Formula  Space group  Case  Functional  Remark  Result  expt.
ordered Y3CdAl0.5In1.5  I4mm  -  r²SCAN+SOC  -  ΔH_f -0.5 eV/atom  -
Ga6P2As3Sb  P-4m2  biaxially strained by +1% in the (001) plane  PBEsol  -  lowest Γ-point phonon frequency excluding acoustic modes (imaginary reported as negative) 46.41 cm^-1  -
1T-SnSe2  P-3m1  -1% uniaxial strain along [0001]  rev-vdW-DF2  doubtful: two programs disagree under rev-vdW-DF2  calculated minimum direct band gap 0.593 eV  unstrained SnSe2 (CdI2 type, P-3m1): smallest direct gap = 1.62 eV (single crystal, 300 K, forbidden direct transitions, optical absorption edge)
CsMg4SbBi2  P4/mmm  -  PBEsol  -  lowest Γ-point phonon frequency excluding acoustic modes (imaginary reported as negative) 42.41 cm^-1  -
Tl4H3F  I4/mmm  -  MN12-L  -  N(E) within ~0.2 eV of E_F 0.157 states/eV per atom  -
hexagonal WC  P-6m2  strained +2.25% in shear between [0001] and [11-20]  r²SCAN  -  calculated electronic band gap 0.0 eV  unstrained WC (P-6m2): band gap = 0 eV (a metal, no gap)
YAu  Cmcm  -  vdW-DF-cx  -  calculated electronic band gap 0.0 eV  -
ordered Ga0.4Al0.6P0.6Sb0.4  R3m  -  r²SCAN+rVV10+SOC  doubtful: it includes the strain energy of another functional's geometry  ΔH_f -0.4 eV/atom  -
ScGaAlN3  P3m1  +1.5% biaxial (0001) strain at constant perpendicular cell length  r²SCAN  -  nearest-neighbor distance averaged over all atoms 2.131 angstrom; minimum distance from Al to its nearest neighbors 2.102 angstrom; d_max from Al to its first coordination shell 2.107 angstrom  -
YAuP  P-6m2  -  SevenNet-0 (machine-learned potential)  -  ΔH_f -1.0 eV/atom  -
Mg2Zn2STe3  Pmm2  -  r²SCAN  -  static dielectric constant 9  -
Mg3Te2Se  Immm  -  PBEsol+D3(BJ)  -  transverse elastic wave velocity in the polycrystal 2.856 km s⁻¹; θ_D^el 331.6 K  -
ordered Al0.75In0.25Se2  Cm  -  r²SCAN+D3(BJ)  -  calculated electronic band gap 0.7 eV  -
LiScC  F-43m  -  SCAN  -  calculated minimum direct band gap 1.232 eV  -
HgInCl  F-43m  -  r²SCAN  -  average volume per atom 32 Å³ per atom  -
LaCd3Al2  P6/mmm  -  GAM  -  N(E) within ~0.2 eV of E_F 0.627 states/eV per atom  -
CuSn2Sb  R3m  -  HSE06  -  ΔH_f 0.1 eV/atom  -
TiNbAl  P6_3/mmc  -  SCAN  -  N(E) within ~0.2 eV of E_F 0.426 states/eV per atom  -
Pb3CdSSe3  Imm2  +1% biaxial strain in the (001) plane, other dimensions held  HSE12  -  calculated electronic band gap 1.6 eV  -
Cs2TeN2  R-3m  -  SCAN  -  directionally averaged hole effective mass (harmonic mean) 1.615 m₀  -
FeRhNi4  Amm2  -  r²SCAN  -  ΔH_f -0.1 eV/atom  -
B4CO4  I-4  -  PBEsol  -  elastic modulus C13 140.7 GPa; elastic modulus C33 460.8 GPa; elastic modulus C44 279.2 GPa; Voigt-Reuss-Hill Poisson ratio ν_VRH 0.166; polycrystalline P-wave velocity 12.95 km s⁻¹; transverse elastic wave velocity in the polycrystal 8.195 km s⁻¹  -
CaAu2Al  R-3m  -  r²SCAN  -  N(E) within ~0.2 eV of E_F 0.423 states/eV per atom; mean Fermi speed 8.375 10⁵ m/s; free-carrier plasma energy averaged over all directions 6.760 eV; basal-plane Drude plasma energy ħω_p 7.806 eV; ħω_p,c 3.900 eV; ⟨ρλ⟩ (orientational average) 10.75 10⁻¹⁶ Ω m²  -
Eu2PdPtGe6  Amm2  -  r²SCAN  -  N(E) within ~0.2 eV of E_F 0.500 states/eV per atom; electron spin polarization in an energy window around E_F 32.35 %; G_Hill 34.24 GPa; E_Hill 91.13 GPa; maximum site-projected spin moment 6.845 Bohr magnetons; Voigt-Reuss-Hill Poisson ratio ν_VRH 0.331  -
ordered CdGeAs0.5P1.5  C2  ε_[100] = +2%, uniaxial  r²SCAN  -  ΔE vs. the undeformed cell 2.257 meV per atom; uniaxial stress (+ tensile, − compressive) 1.584 GPa  -
TiGeO4  I-4m2  -  HSE06  -  calculated electronic band gap 4.0 eV  -
Co2CuAl  I4/mmm  -  EAM (force field)  -  lowest Γ-point phonon frequency excluding acoustic modes (imaginary reported as negative) 168.4 cm^-1  -
Pd2Zn3  R-3m  -  PET-MAD-S 1.6 (machine-learned potential)  -  elastic modulus C44 29.44 GPa; Voigt-Reuss-Hill Poisson ratio ν_VRH 0.404; polycrystalline P-wave velocity 3.955 km s⁻¹; transverse elastic wave velocity in the polycrystal 1.591 km s⁻¹; θ_D^el 222.1 K  -
MgLa2HfO6  R3  -  MACE-MPA-0 (machine-learned potential)  -  elastic modulus C44 65.88 GPa; Voigt-Reuss-Hill Poisson ratio ν_VRH 0.245; polycrystalline P-wave velocity 5.147 km s⁻¹; transverse elastic wave velocity in the polycrystal 2.993 km s⁻¹; θ_D^el 416.1 K  -
α-Sn  Fd-3m  +1% biaxial (110) strain at constant perpendicular cell length  PET-OMat-S (machine-learned potential)  -  ΔE vs. the undeformed cell 1.683 meV per atom; avg. in-plane stress (+ = tension) 0.691 GPa  -
ordered In0.5Al0.5GaPBi  Amm2  -  optB86b-vdW  doubtful: it includes the strain energy of another functional's geometry  excess enthalpy over a mechanical mixture of Amm2 InGa3P2Bi2 and Amm2 InAl3P2Bi2 2.622 meV per atom  -
Pb6SSe5  C2/m  +1% biaxial strain in the (100) plane  PET-OMat-S (machine-learned potential)  without LO-TO splitting  highest optical phonon frequency at Γ 157 cm^-1  -